DFT results

PET-MAD-S 1.6 (machine-learned potential) run on TiNbCN (I-4m2, no. 119) finished: bulk modulus B = 253 GPa
DFT (LDA) run on Si6C5Ge (P1, no. 1), Va_Si⁰ defect (site 4 of 6), 36-atom cell finished: density of electronic states g(E) within roughly 0.4 eV on either side of the Fermi level = 0.179 states/eV per atom
DFT-PBEsol run on barium selenite (BaSeO3) (P21/m, no. 11), (010) facet, 8.5 Å film finished: CBM depth below vacuum = 2.5 eV
DFT-PBEsol run on Ni2GeSi(010) surface (Pmc21, no. 26), 11.3 Å film finished: average nearest-neighbor distance = 2.282 Å, film thickness measured between the outermost atomic centers = 9.871 Å, shortest interatomic contact = 2.214 Å
DFT (LDA) run on CoCuAl2 (Cmmm, no. 65), Ni_Cu defect (next to 6 Al and 4 Co), 1 in 9 (remark: doubtful) finished: density of electronic states g(E) within roughly 0.4 eV on either side of the Fermi level = 0.625 states/eV per atom
DFT-PBE run on GePb2(100) surface (I-4m2, no. 119), 4.7 Å film finished: density of electronic states g(E) within roughly 0.2 eV on either side of the Fermi level = 0.681 states/eV per atom
DFT-PBE run on L12 MnNi3 (Pm-3m, no. 221), Ni_Mn⁰ defect, 32-atom cell finished: density of electronic states g(E) within roughly 0.4 eV on either side of the Fermi level = 1.126 states/eV per atom, spin polarization P close to the Fermi level = -15.96 %, net μ_spin per cell = 38 μ_B, max. atomic spin moment m_s = 3.325 μ_B
DFT-r2SCAN run on Li7Pb2 (Cmmm) finished: density of electronic states g(E) within roughly 0.4 eV on either side of the Fermi level = 0.171 states/eV per atom
DFT-PBEsol run on W2MoGeSi5 (Cm, no. 8) (remark: without LO-TO splitting) finished: top zone-centre optical mode = 427 cm^-1
DFT-PBEsol run on GePbCSn(11-20) surface (R3m, no. 160), 8.1 Å film finished: calculated minimum direct band gap = 0.359 eV
DFT-PBEsol run on Ga3AsSb2 (I-4m2) finished: mean atomic volume = 27 A^3/atom
rSCAN run on ε-indium monoselenide, 2D sheet, 3 layers finished: IP = 5.8 eV